Crystal & Space group & Case & Method & Remark & Result \\
\hline
monoclinic O2Zr & P21/c & H_i-Sc_Zr, charge state +1, total spin 1/2, approximate point group C1 & r²SCAN on HSE06 geometries & a lower, rearranged state exists & spin population summed over all H atoms 0.00 electrons; spin population summed over all O atoms 1.05 electrons; spin population summed over all Sc atoms -0.01 electrons; spin population summed over all Zr atoms -0.04 electrons \\
HfZrO4 & Pc & La on Hf's site next to interstitial H, polar orthorhombic phase, Hf and Zr in alternate (001) planes, charge -1, spin 1/2, about C1 symmetry & DD-PBE0 on HSE06 geometries & this charge is never the stable one & spin population summed over all H atoms 0.24 electrons; spin population summed over all Hf atoms 0.06 electrons; spin population summed over all La atoms 0.04 electrons; spin population summed over all O atoms 0.27 electrons; spin population summed over all Zr atoms 0.39 electrons \\